Calculated properties

trigonal Al2Ga3InSb6 (P3m1, No. 156) by r2SCAN → calculated widest gap near the Fermi level 0.224 eV, calculated gap between filled and empty levels 0.224 eV